compound; space group; case; theory; calculated E_gap [eV]
SrS3 (strontium trisulfide); P-421m, tetragonal; -; HSE06 hybrid DFT; 2.6
(100) BaPd2Ga surface; Pmmn, orthorhombic; 8.7 Å thick layer; optPBE-vdW; 0.0
(110) Sc3Co2Pd surface; P4/mmm, tetragonal; 4.4 Å thick layer; PBEsol+SOC; 0.0
Si2Se; Cmcm, orthorhombic; sheet, N = 3 layers; HSE06 hybrid DFT; 0.6
Ti3MoCo2; P4/mmm, tetragonal; -; r2SCAN meta-GGA; 0.0
(100) Cd3Zn3S4Se2 surface; C2, monoclinic; 6.0 Å thick layer; HSE06 hybrid DFT; 2.9
Cu2ZrSSeTe; C2/m; -; r2SCAN+rVV10; 0.4
(010) CaBiS2Br surface; C2/m, monoclinic; 6.0 Å thick layer; HSE06 hybrid DFT; 2.4
ilmenite-type sodium manganese trichloride; -; -; r2SCAN+rVV10; 3.4
(100) Au8Ag3 surface; C2/m, monoclinic; 4.4 Å thick layer; r2SCAN meta-GGA; 0.0
ordered RbKAgAs0.25P0.75; Cm, monoclinic; -; HSE06 hybrid DFT; 1.8
(10-10) Y2SnC surface; P63/mmc, hexagonal; 12.4 Å thick layer; DFT (PBEsol); 0.0
Y2Pd2In; P4/mbm; (100) surface, 3.8 Å film; MS-B86bl; 0.0
(10-11) Sc2Hf3N4 surface; P-3m1, trigonal; 8.1 Å thick layer; HSE06 hybrid DFT; 0.0
Y3Pd2Zn; P-3m1; (10-10) surface, 4.3 Å film; r2SCAN meta-GGA; 0.0
(110) Nb2Ru3In surface; P4/mmm, tetragonal; 4.5 Å thick layer; HISS; 0.0
NiAuSn4; P21/c, monoclinic; -; rev-vdW-DF2; 0.0
(100) RbBa2TaO5 surface; Immm, orthorhombic; 6.1 Å thick layer; HSE03; 2.9
(001) IrSiTe surface; P21/c, monoclinic; 11.6 Å thick layer; r2SCAN meta-GGA; 0.0
Ge4SeSTe2; -; sheet; HSE12; 1.1
(100) Ti2Pt3Zn surface; C2/m, monoclinic; 8.2 Å thick layer; HSE12; 0.0
RbKC2; Pnma; -; rev-vdW-DF2; 3.6
La3LuW6O24; P1, triclinic; -; HSE06 hybrid DFT; 5.2
WPd3; -; (100) film, t_film ≈ 9 Å, surface ∥ parent {0001}_hex, Ni replacing the outermost Pd; HSE12s; 0.0